{"compound": "N on O's site in amorphous InGaZnO4 of low density (5.24 g/cm³)", "system": "at an O site originally bonded to Ga at 1.82 Å, Zn at 1.90 Å, In at 2.11 Å", "method": "HSE06 (relaxed in HSE06)", "remark": "a learned potential made the glass; not checked against measurements, and a related check on crystals missed; one site in one model; includes a lasting rearrangement of the glass", "reaction energy of filling the O vacancy (negative if favourable) (from ½N2, charge 0 when empty and -1 when filled, Fermi level at the conduction band minimum) [eV]": 0.24, "reaction energy of filling the O vacancy (negative if favourable) (from ½N2, charge +2 when empty and -1 when filled, Fermi level at the conduction band minimum) [eV]": -0.79}